formula & symmetry & system & theory & result \\
\hline
Ir2MnGa & P4/mmm & on the lattice of Ir2ZnGa & PBEsol & near-Fermi-level density of states (DOS, window half-width ≈ 0.2 eV) 0.665 states/eV per atom; average band velocity magnitude at EF 2.784 10⁵ m/s; spin polarization near the Fermi level 87.52 %; highest spin moment of any atom 3.480 Bohr magnetons \\
TaMoAs2 & Imm2 & -2% biaxial strain in the (100) plane & LDA & near-Fermi-level density of states (DOS, window half-width ≈ 0.2 eV) 0.360 states/eV per atom; average band velocity magnitude at EF 4.800 10⁵ m/s; energy relative to the unstrained structure 12.81 meV atom⁻¹; avg. in-plane stress (+ = tension) -6.254 GPa \\
MoCu & Pmma & - & N12 & near-Fermi-level density of states (DOS, window half-width ≈ 0.2 eV) 0.751 states/eV per atom; average band velocity magnitude at EF 3.796 10⁵ m/s \\
TiGe & Cmcm & on the lattice of ZrGe & r2SCAN+SOC & near-Fermi-level density of states (DOS, window half-width ≈ 0.2 eV) 0.711 states/eV per atom; average band velocity magnitude at EF 2.587 10⁵ m/s \\
LaMoNAs & P4/nmm & - & PBEsol & near-Fermi-level density of states (DOS, window half-width ≈ 0.2 eV) 0.625 states/eV per atom \\
HfCu3 & Pm-3m & - & HSE06 & near-Fermi-level density of states (DOS, window half-width ≈ 0.2 eV) 0.735 states/eV per atom; average band velocity magnitude at EF 4.429 10⁵ m/s \\
Ta₃AuZn₂ & P4/mmm & - & HSE06 & near-Fermi-level density of states (DOS, window half-width ≈ 0.2 eV) 0.367 states/eV per atom; G_VRH 81.55 GPa; Hill-averaged Young's modulus 211.6 GPa; second-order elastic constant C11 308.7 GPa; second-order elastic constant C12 79.87 GPa; second-order elastic constant C13 136.8 GPa \\
CeFeGe₃ & I4mm & pressurized to 7.5 GPa & HSE06 & near-Fermi-level density of states (DOS, window half-width ≈ 0.2 eV) 0.342 states/eV per atom \\